Task: estimate the r2SCAN shifted to the HSE06 gap result for monoclinic LiPoO2Br (space group P21/m).
Answer: direct absorption onset at α = 1 μm⁻¹ 4.38 eV, computed absorption edge offset above E_g 0.14 eV, direct absorption onset at α = 10 μm⁻¹ 4.51 eV, coefficient of direct absorption for 589 nm light 0.00 per μm and ideal solar cell efficiency for a 0.5 μm thick absorber with direct absorption only 0.0 %

Task: estimate the r2SCAN+rVV10 shifted to the HSE06 gap result for monoclinic C13H19NO7 (space group P21).
Answer: direct absorption onset at α = 1 μm⁻¹ 4.65 eV, computed absorption edge offset above E_g 0.00 eV, direct absorption onset at α = 10 μm⁻¹ 4.90 eV, coefficient of direct absorption for 589 nm light 0.00 per μm and ideal solar cell efficiency for a 0.5 μm thick absorber with direct absorption only 0.0 %

Task: estimate the r2SCAN+rVV10 shifted to the HSE06 gap result for triclinic vanadyl trifluoride (space group P1).
Answer: direct absorption onset at α = 1 μm⁻¹ 5.00 eV, computed absorption edge offset above E_g 0.12 eV, direct absorption onset at α = 10 μm⁻¹ 5.46 eV, coefficient of direct absorption for 589 nm light 0.00 per μm and ideal solar cell efficiency for a 0.5 μm thick absorber with direct absorption only 0.0 %

Q: What does r2SCAN+rVV10 shifted to the HSE06 gap give for monoclinic NaSrAuSe2 (space group P2/c)?
A: The direct absorption onset at α = 1 μm⁻¹ is 3.39 eV, the computed absorption edge offset above E_g is 0.42 eV, the direct absorption onset at α = 10 μm⁻¹ is 3.61 eV, the coefficient of direct absorption for 589 nm light is 0.00 per μm and the ideal solar cell efficiency for a 0.5 μm thick absorber with direct absorption only is 1.6 %.

Q: What does r2SCAN+rVV10 shifted to the HSE06 gap give for monoclinic SrPuO2(TeO3)2 (space group C2/m)?
A: The direct absorption onset at α = 1 μm⁻¹ is 3.02 eV, the computed absorption edge offset above E_g is 0.05 eV, the direct absorption onset at α = 10 μm⁻¹ is 4.01 eV, the coefficient of direct absorption for 589 nm light is 0.00 per μm and the ideal solar cell efficiency for a 0.5 μm thick absorber with direct absorption only is 3.5 %.

Task: estimate the r2SCAN+rVV10 shifted to the HSE06 gap result for LaYH2I4 (space group P-6m2).
Answer: direct absorption onset at α = 1 μm⁻¹ 3.84 eV, computed absorption edge offset above E_g 0.25 eV, direct absorption onset at α = 10 μm⁻¹ 4.33 eV, coefficient of direct absorption for 589 nm light 0.00 per μm and ideal solar cell efficiency for a 0.5 μm thick absorber with direct absorption only 0.3 %

Task: estimate the r2SCAN+rVV10 shifted to the HSE06 gap result for Mg5GeBr12 (space group C2/m).
Answer: direct absorption onset at α = 1 μm⁻¹ 4.28 eV, computed absorption edge offset above E_g 0.07 eV, direct absorption onset at α = 10 μm⁻¹ 4.72 eV, coefficient of direct absorption for 589 nm light 0.00 per μm and ideal solar cell efficiency for a 0.5 μm thick absorber with direct absorption only 0.0 %

Task: estimate the r2SCAN+rVV10 shifted to the HSE06 gap result for rhombohedral CsTl2BiBr6 (space group R3).
Answer: direct absorption onset at α = 1 μm⁻¹ 3.90 eV, computed absorption edge offset above E_g 0.09 eV, direct absorption onset at α = 10 μm⁻¹ 4.22 eV, coefficient of direct absorption for 589 nm light 0.00 per μm and ideal solar cell efficiency for a 0.5 μm thick absorber with direct absorption only 0.1 %

Task: estimate the r2SCAN+U+rVV10 shifted to the HSE06 gap result for trigonal TlCaMoCl6 (space group P-31c).
Answer: direct absorption onset at α = 1 μm⁻¹ 3.77 eV, computed absorption edge offset above E_g 0.09 eV, direct absorption onset at α = 10 μm⁻¹ 3.94 eV, coefficient of direct absorption for 589 nm light 0.00 per μm and ideal solar cell efficiency for a 0.5 μm thick absorber with direct absorption only 0.3 %

Task: estimate the r2SCAN shifted to the HSE06 gap result for monoclinic RbNpO4 (space group P21/c).
Answer: direct absorption onset at α = 1 μm⁻¹ 3.66 eV, computed absorption edge offset above E_g 0.41 eV, direct absorption onset at α = 10 μm⁻¹ 4.05 eV, coefficient of direct absorption for 589 nm light 0.00 per μm and ideal solar cell efficiency for a 0.5 μm thick absorber with direct absorption only 0.8 %

Task: estimate the r2SCAN shifted to the HSE06 gap result for monoclinic BaPbCr2O8 (space group C2/m).
Answer: direct absorption onset at α = 1 μm⁻¹ 3.54 eV, computed absorption edge offset above E_g 0.19 eV, direct absorption onset at α = 10 μm⁻¹ 3.59 eV, coefficient of direct absorption for 589 nm light 0.00 per μm and ideal solar cell efficiency for a 0.5 μm thick absorber with direct absorption only 1.1 %

Task: estimate the r2SCAN shifted to the HSE06 gap result for rhombohedral Ba9Y2Si6O24 (space group R-3).
Answer: direct absorption onset at α = 1 μm⁻¹ 6.48 eV, computed absorption edge offset above E_g 0.20 eV, direct absorption onset at α = 10 μm⁻¹ 6.90 eV, coefficient of direct absorption for 589 nm light 0.00 per μm and ideal solar cell efficiency for a 0.5 μm thick absorber with direct absorption only 0.0 %